Compound  Space group  Case  Functional  Remark  Result
isolated Cd⁰–Hg⁰ atom pair  -  b = 0 trajectory on the lowest electronic state found, as a function of relative translational energy  scalar-relativistic ωB97M-V  not checked against measurements  apsis of the collision at 1 eV 2.423 Å; apsis of the collision at 3 eV 2.150 Å; apsis of the collision at 10 eV 1.850 Å; apsis of the collision at 30 eV 1.580 Å; apsis of the collision at 100 eV 1.284 Å; apsis of the collision at 300 eV 1.018 Å
clean Ru(0001)  -  reaction C3H7O* → C3H6O + H* at a full inhibitor layer of isopropanol (bound by iPrOH → C3H7O* + ½ H2; 3.8 per nm²), 1.57 nm² supercell  transition-state theory on optB88-vdW//r2SCAN+rVV10  r2SCAN+rVV10 missed its lab check on layers' densities and losses; a higher saddle may lie on the way  Arrhenius activation energy E$_a$,f of the forward step, T = 250 °C 0.76 eV; log10 of the forward rate constant in s⁻¹ at 250 °C 5.9; log10(k_−1/s⁻¹) for the reverse step at 250 °C 5.6
electron-impact cracking of CuFCl gas to CuCl⁺ + F + 2e⁻  -  -  PBE0-D3(BJ)//ωB97X-D3(BJ)  not checked against measurements  thermochemical threshold at 0 K 13.29 eV
isolated Sn atom on defective free-standing ML 1T-TiS$_2$ (one V_S, upper S sublayer)  -  -  rev-vdW-DF2 on r2SCAN+rVV10 geometries  not checked against measurements  energy barrier for penetration through the sheet from above, measured from the landing site 3.24 eV; ΔE‡ for upward passage through the sheet, relative to the landing site on the lower face 3.15 eV
Ru(EtCp)2 adsorbed on bare W(110)  -  non-dissociative adsorption, θ = 0.88 nm⁻²  rev-vdW-DF2  partly dissociated, with a bond stretched by over 18%  shortest interfacial Ru-W bond, adsorbate Ru to substrate W 2.50 Å
atomic O on CH$_2$CHCH$_2$-precovered Ir(111) (2.9 CH$_2$CHCH$_2$/nm²)  -  surface cell area 1.03 nm²  rev-vdW-DF2  -  nearest-neighbour O_ads–Ir_surf distance 2.07 Å
amorphous In-Ga-Zn-O (In:Ga:Zn = 1:3:2)  -  Ga atom (neighbours O at 1.77, 1.79 and 1.82 Å; nearest metal Ga at 3.04 Å; 2.17 Å from the defect) at an O vacancy (charge +1; the missing O was bonded to 2 Ga and 1 Zn; nearest metals Ga at 1.9 Å, Zn at 2.0 Å, Ga at 2.2 Å, Ga at 3.7 Å and Zn at 3.9 Å)  DFT (r2SCAN)  a learned potential made the glass; this form is never the stable one in HSE06  s-like net spin within the atom's PAW radius 0.006 electrons; l = 1 projected spin population in the atom's PAW augmentation sphere 0.014 electrons; spin-up minus spin-down d occupation in the atom's PAW sphere 0.008 electrons
Mn5Si3-type Zr5Si3  P63/mcm  r2SCAN structure  r2SCAN+SOC  -  ρ₀λ product along a (constant mean free path approximation) 32.4 ×10⁻¹⁶ Ω m²; ρ₀λ product along c (constant mean free path approximation) 18.8 ×10⁻¹⁶ Ω m²; resistivity scaling figure of merit ρλ (constant-λ approximation, from orientation-averaged σ) 26.1 ×10⁻¹⁶ Ω m²
low-density amorphous InGaZnO$_4$ (5.53 g/cm³)  -  O atom (of a hydroxyl; neighbours Ga at 1.87 Å (which has 3 O), In at 2.18 Å (5 O); H at 0.984 Å; 0.98 Å from the defect) at an O vacancy holding two H (charge +2; as one H on metal and a hydroxyl; the missing O was bonded to 3 In and 1 Ga; nearest metals Ga at 1.9 Å, In at 2.3 Å, In at 2.4 Å, In at 2.6 Å and In at 3.5 Å)  HSE06 on r2SCAN geometries  such values missed their lab check; a learned potential made the glass; includes a lasting rearrangement of the glass  C_Q (e²qQ/h) of ¹⁷O 7.46 MHz; electric field gradient asymmetry parameter 0.44
beta-Si$_3$N$_4$  -  H$_{i}$-C$_{Si}$ pair, defect charge -1, Cs point symmetry  HSE06 at r2SCAN's lattice  the defect has a further local mode, which wasn't calculated  length of the defect's C-H bond 1.091 Å
monoclinic (P21/c) ZrO2 with Er on 18.8% of the cation sites and compensating vacancies on 4.69% of the O sites  -  stress-free, one quasi-random Zr26Er6O61 cell  DFT (r2SCAN)  not checked against measurements  minimum pseudocubic lattice parameter 5.217 Å; intermediate pseudo-cubic cell parameter 5.241 Å; largest pseudocubic lattice parameter 5.361 Å
amorphous GaZnO_x (Ga/Zn = 1/2)  -  Zn atom (bonded to 4 O; 3.67 Å from the defect) at interstitial H (charge -1; as a hydroxyl; nearest metals Zn at 2.3 Å, Zn at 2.4 Å, Ga at 2.6 Å, Ga at 2.6 Å and Ga at 2.9 Å)  DFT (r2SCAN)  not checked against measurements; a learned potential made the glass; metals trap two of the electrons, and in HSE06 such forms are almost never as stable as charge +1; without the cell's charged background, about 0.2 eV higher per unit of positive charge; with the core hole its sign may differ  initial-state Zn 1s core-level shift (CLS) from the mean Zn binding energy in the defect-free film 0.24 eV; ΔE$_B$(Zn 1s, initial state) with respect to the same site in the defect-free cell -0.04 eV
amorphous In-Ga-Zn oxide (In:Ga:Zn = 4:1:1)  -  O atom (bonded to 2 In and 1 Ga; 3.71 Å from the defect) at an O vacancy holding two H (charge +2; as one H on metal and a hydroxyl; the missing O was bonded to 3 In and 1 Zn; nearest metals Zn at 1.9 Å, In at 2.1 Å, In at 2.2 Å, In at 2.4 Å and In at 3.6 Å)  DFT (r2SCAN)  not checked against measurements; a learned potential made the glass; without the cell's charged background, about 0.2 eV higher per unit of positive charge; with the core hole its sign may differ  initial-state O 1s core-level shift (CLS) from the mean O binding energy in the defect-free film 0.53 eV; ΔE$_B$(O 1s, initial state) with respect to the same site in the defect-free cell 0.51 eV
zinc-blende Ge$_{0.5}$Si$_{0.5}$  -  Bi$_{Si}$, modeled as ordered, q = +1 defects at 1E20/cm³, no phonon scattering by electrons or holes  r2SCAN + T-matrix and Boltzmann transport  this method missed its lab check on dopants that give free carriers; the real, disordered material conducts heat much less well  mean inverse phonon lifetime at 0.5 THz from defect-induced force-constant changes alone 0.0023 ns⁻¹; mean inverse phonon lifetime at 1 THz from defect-induced force-constant changes alone 0.044 ns⁻¹; mean inverse phonon lifetime at 1.5 THz from defect-induced force-constant changes alone 0.33 ns⁻¹; mean inverse phonon lifetime at 2 THz from defect-induced force-constant changes alone 2.5 ns⁻¹; mean inverse phonon lifetime at 3 THz from defect-induced force-constant changes alone 56 ns⁻¹; mean inverse phonon lifetime at 4 THz from defect-induced force-constant changes alone 27 ns⁻¹
aqueous cleavage of the Si-F bond of Si(SiH3)3-F (a cluster model of silicon after a halogen's etch) by water (helped by NH4⁺)  -  adduct-free direct pathway, 1 M etchant, 3 added explicit waters  ωB97M-V/SMD//B3LYP-D4  this method missed its lab check  ΔG‡ at 25 °C (maximum rise in G from the reactants or any prior minimum) 80.1 kJ mol⁻¹; log10 of the per-bond transition state theory rate in s⁻¹ at 25 °C in 1 M etchant -1.2; decimal logarithm of the second-order Eyring rate coefficient per bond in dm³ mol⁻¹ s⁻¹ at 25 °C and infinite dilution -1.2
H$_3$PO$_4$-induced Ti–N bond rupture in the oxidized titanium nitride surface model Ti(OH)$_3$-NHTi(OH)$_3$ under aqueous conditions  -  1 M etchant, 3 more waters treated explicitly, bond from the metal to the incoming group forms first  ωB97M-V/SMD//B3LYP-D4  this method missed its lab check; the metal has fewer neighbors than in many solids, so may react far more easily than its film; the metal may hold too few waters; ωB97M-V's barriers on metals are below measured ones; forms with a further bridge, which can be much lower, were left out  gas-phase electronic component of the free-energy barrier at 25 °C 18.2 kJ mol⁻¹; continuum solvation term of the activation Gibbs energy ΔG‡ at 25 °C 44.8 kJ mol⁻¹; ΔZPE term of the free-energy barrier ΔG‡ at 25 °C -17.3 kJ mol⁻¹; ΔH‡_thermal (25 °C, excl. ZPE) 1.9 kJ mol⁻¹; entropic component of the activation free energy (−TΔS, 25 °C) -5.8 kJ mol⁻¹
the Σ5 (310)[001] symmetric tilt grain boundary in bcc Mo  -  pulled along its normal at 0 K with the lateral lattice held, 26-site bicrystal 3.2 Å across at its narrowest with boundaries 13 Å apart, 450 eV cutoff  DFT (r2SCAN)  -  mean lateral stress (at the highest normal stress, tension positive) 19.1 GPa; shear stress on the boundary plane (at the highest normal stress) 0.0 GPa
hexafluorobutadiene adsorbed on bare AlN(10-10)  -  non-dissociative adsorption, θ = 1.08 nm⁻²  r2SCAN+rVV10  not checked against measurements; at best metastable, as a reacted form is lower in r2SCAN+rVV10  E$_{ad}$ (negative values indicate attraction to the surface) -3.01 eV
bare TiN(100)  -  reaction MoO2Br2 → MoO2Br* + Br*, 1.16 nm² cell, gas at 10 Pa  transition-state theory on rev-vdW-DF2//r2SCAN+rVV10  this method missed its lab check on sticking probabilities; the product can fall back, so it assumes a further step that takes 1 s  log10 of the net turnover frequency in s⁻¹ at 150 °C, neglecting competing reactions -6.1; log10 of the net turnover frequency in s⁻¹ at 250 °C, neglecting competing reactions -4.9; log10 of the net turnover frequency in s⁻¹ at 350 °C, neglecting competing reactions -4.0; log10 of the net turnover frequency in s⁻¹ at 450 °C, neglecting competing reactions -3.4
transfer of one bromine atom from adsorbed MoO$_2$NBr to the Mo/N-terminated β-Mo$_2$N(001) surface to leave adsorbed MoO$_2$N  -  -  harmonic transition-state theory on optB88-vdW//rev-vdW-DF2  the same calculation in rev-vdW-DF2 missed its lab check on barriers  200 °C forward rate constant, log10(k/s⁻¹) 12.4; 300 °C forward rate constant, log10(k/s⁻¹) 12.4; 400 °C forward rate constant, log10(k/s⁻¹) 12.4; log10 of the site-normalized backward rate constant in s⁻¹ at unit coverages, 300 °C 8.7
gas-phase reaction SiMe3(NH2) → SiMe2(NH2) + Me  -  -  r2SCAN-D4//PBE0-D3(BJ)  -  bond dissociation enthalpy, ΔH_298 350.6 kJ mol⁻¹
tetragonal MgRuSn$_4$  I4/mcm  DFT-r2SCAN optimised crystal structure  r2SCAN+SOC  -  average carrier speed at the Fermi level 5.66 ×10⁵ m/s
gas-phase reaction ZnH(tBu) → ZnH2 + Me2C=CH2  -  -  ωB97M-V//PBE0-D3(BJ)  not checked against measurements  enthalpy of activation at 298 K (one step) 187.5 kJ mol⁻¹; G$_{TS}$ − G$_{reactants}$ at 298 K and 1 bar, single step 185 kJ mol⁻¹; G$_{TS}$ − G$_{reactants}$ at 500 K and 1 bar, single step 184 kJ mol⁻¹; G$_{TS}$ − G$_{reactants}$ at 700 K and 1 bar, single step 183 kJ mol⁻¹
HfSiO4  I41/amd  Zn on Si's site  hybrid DFT (HSE06)  -  zero-phonon energy for electron capture at a centre of charge -1 5.59 eV; relaxation energy E$_{rel}$ (electron capture, initial charge -1) 0.78 eV; mean phonon energy ħω for electron capture at q = -1 83 meV; S (Huang–Rhys, lower bound) for e⁻ capture at q = -1 9.3; classical activation energy for non-radiative electron capture by a centre of charge -1 7.45 eV; peak photon energy emitted if electron capture by the -1 charge state is radiative 4.81 eV
noncentrosymmetric orthorhombic Pca2₁ polymorph of ZrO$_2$  -  +3% biaxially strained (111) film, homogeneous polarization reversal by polar/spacer layer interchange  DFT (LDA)  not checked against measurements  ½ΔP on switching, c-axis component 47.1 μC/cm2
surface reaction CH$_3$_ads → CH$_2$_ads + H_ads on NiSi(111), Ni/Si termination  -  -  rev-vdW-DF2  -  breaking C-H bond distance at the TS 1.87 Å; magnitude of the imaginary frequency at the transition state in the rigid-slab approximation 629 cm⁻¹; Q$_{ads}$^TS (Bader, net) -1.00 e; zero-point energy correction to the forward activation energy -0.14 eV
clean monoclinic HfO$_2$($\bar{1}$11) slab  -  O atom (bonded to H and C, and to Hf of the surface; donating an H bond to O) of intact adsorbed EtOH, surface coverage 0.76 nm⁻²  r2SCAN ΔSCF on r2SCAN+rVV10 geometries  its lab check passed, but had no case like this  O 1s BE (vs. E$_{vac}$ of the adsorbate-free surface, one-point calibration to experiment) 537.75 eV; E$_B$(O 1s) − E$_B$(substrate O 1s) 2.27 eV; O 1s BE shift from the substrate line (initial-state part only) 1.09 eV; relaxation contribution to the O 1s chemical shift with respect to the substrate peak 1.18 eV
amorphous SiO$_2$ with 4.1 OH per 100 Å² of surface  -  reaction O-H* + Hf(MeCp)2Me(OMe) → O-Hf(MeCp)2Me* + MeOH (Hf(MeCp)2Me(OMe) = methoxo(methyl)bis(methylcyclopentadienyl)hafnium) at a full inhibitor layer of butylphosphonic acid (bound by BuPO3H2 + OH* → PC4H10O3* + H2O; 3.4 per nm²), less one molecule per cell,, at a gas pressure of 10 Pa, in a 1.45 nm² simulation cell  transition-state theory on r2SCAN+rVV10  not checked against measurements; a spectator ligand has slipped on or left its metal; from a constrained structure, not a true saddle; one patch of a glass that a learned potential made; the slab has a lower form; with estimated vibrations  log10 of the first-order pre-exponential factor for reaction of the adsorbed species in s⁻¹ at 250 °C 10.1; log10[k(250 °C)/s⁻¹] for the adsorbed precursor state reacting -3.6
H/CoSi(100) (Co/Si termination, Si precoverage 13.7 nm⁻²)  -  surface cell area 1.17 nm²  optB88-vdW//rev-vdW-DF2  the same calculation in rev-vdW-DF2 missed its lab check on clean surfaces  energy of formation from H$_2$(g) -0.52 eV; E$_{ads}$ − E$_{ads}$(clean surface), positive if weaker -0.33 eV
amorphous TaC with one Ta atom replaced by Ag  -  avg. over sites  RPBE on r2SCAN geometries  not checked against measurements; a learned potential made the glass; some hops differ from the host atom's; other atoms move most in some hops; some hops don't start from their lowest state; only 2 sites gave a value; sites were chosen for an easy hop of the host's atom  relative activation energy for vacancy hopping vs Ta (barrier difference less binding) -1.18 eV
CaTiO$_3$-based perovskite alloy with 1 La on the Ca sublattice and 1 Al on the Ti sublattice per 8 formula units  -  SG P1, 1 SQS cell, unstressed, pc axes a ≤ b ≤ c  r2SCAN+rVV10  this method missed its lab check; the cell is polar, so this may be a frozen ferroelectric's response  a-axis soft-mode frequency 53 cm⁻¹; soft-mode frequency along the b axis 53 cm⁻¹; polar soft-mode frequency ω$_{SM}$ along c 61 cm⁻¹; relative contribution of the soft mode to the lattice dielectric constant along a 0.10; soft-mode fraction of the ionic dielectric constant along b 0.64; ratio of the soft-mode dielectric strength to the ionic permittivity along c 0.37
the reaction Ti(N(CH3)2)2Cl2(g) + 3/2 Si2H6(g) → TiSi2(s) + 2 CH3NCH2(g) + SiCl2(g) + 11/2 H2(g)  -  -  ωB97M(2) with measured sublimation enthalpies and rev-vdW-DF2's formation energy of the solid  the same calculation in ωB97M-V missed its lab check  ΔH$_r$ at 298 K 3.09 eV